DFT results

compound, case, method, remark, result
Si (silicon), "interstitial zinc atom (Zn_i), lowest-energy configuration for each charge state", DD-r²SCAN, -, (+1/+2) CTL above the VBM 0.23 eV; pressure coefficient of the (+2/+1) charge transition level with respect to the valence band edge -1 meV/GPa; pressure derivative of the (+2/+1) level depth below the conduction-band minimum -16 meV/GPa
an extra Cu atom in amorphous Si2N2O, mean over cells' lowest sites, r²SCAN+rVV10 on r²SCAN geometries, not checked against measurements; a learned potential made the glass; the guest binds to a flaw of the glass in some cells, (−1/+1) CTL above the VBM 1.95 eV
an adatom of H on free-standing monolayer 2H-MoS2, -, hybrid DFT (HSE06), such values missed their lab check, (0/+1) CTL above the VBM 1.30 eV; (0/+1) CTL below the CBM 0.93 eV; vacuum-aligned ε(+1/0) -5.08 eV; (−1/0) CTL above the VBM 2.12 eV; (−1/0) CTL below the CBM 0.10 eV; vacuum-aligned ε(0/-1) -4.26 eV
In on W's site in free-standing monolayer 2H-WSe2, -, r²SCAN+rVV10 with spin–orbit coupling, such values missed their lab check, (0/+1) CTL above the VBM -0.21 eV; (0/+1) CTL below the CBM 1.63 eV; vacuum-aligned ε(+1/0) -5.30 eV; (−1/0) CTL above the VBM 0.78 eV; (−1/0) CTL below the CBM 0.64 eV; vacuum-aligned ε(0/-1) -4.31 eV